1. Hf1 O6 Si1 Sn2 (space group R3): rev-vdW-DF2 theoretical lowest direct band-gap energy E$_{dir}$ 3.230 eV
2. chalcopyrite ZnSiAs$_2$, -1.2% biaxial strain in the (110) plane: PBEsol theoretical lowest direct band-gap energy E$_{dir}$ 0.894 eV [measured: unstrained ZnSiAs2 (I-42d): smallest direct gap 2.12 eV (300 K, reflectance spectra)]